Computed values

| Formula | Case | Method | Remark | Result |
|---|---|---|---|---|
| fluorinated monoclinic ZrO2(001), with 7.5 bridging F per nm², after adsorbing 0.9 HF per nm² | cell area 1.07 nm² | r2SCAN+rVV10 | from a provisional projection | mean H-O ICOHP (added H bonded to 1 O) -9.21 eV; mean H-O bond order ICOBI (added H bonded to 1 O) 0.77 |
| a-InGaZnO (In:Ga:Zn = 1:1:4) | O atom (neighbours Zn at 1.97 Å (which has 4 O), Ga at 1.98 Å (5 O), Zn at 2.01 Å (4 O), Zn at 2.05 Å (4 O)), pristine, quenched model 2, 1 eV broadening, energies calibrated against the measured ZnO peak | LAK with a full core hole on r2SCAN geometries | not checked against measurements; a learned potential made the glass | peak cross-section of the O K-edge absorption (1st of 3 peaks) 0.97 Mb; peak cross-section of the O K-edge absorption (2nd of 3 peaks) 0.80 Mb; peak cross-section of the O K-edge absorption (3rd of 3 peaks) 0.72 Mb |
| amorphous InGaZnO4 of low density (4.75 g/cm³) | Zn atom (bonded to 4 O; 3.95 Å from the defect) at an O vacancy (charge +2; the missing O was bonded to 2 In and 1 Zn; nearest metals Zn at 2.4 Å, Zn at 2.8 Å, In at 2.9 Å, Ga at 3.9 Å and Zn at 4.0 Å) | HSE06 on r2SCAN geometries | such values missed their lab check; a learned potential made the glass; includes a lasting rearrangement of the glass; the sign means little, as η is near 1 | quadrupole coupling C_Q of ⁶⁷Zn 13.1 MHz |
| tetragonal (P42/nmc) ZrO2 with La on 6.25% of the cation sites and compensating vacancies on 1.56% of the O sites | clamped to the polar phase's (111) plane at +3% biaxial strain, in its own lowest orientation, one quasi-random Zr30La2O63 cell | PBEsol | not checked against measurements; the tetragonal cell is distorted, and is tetragonal only on average | mean optical permittivity 5.38 |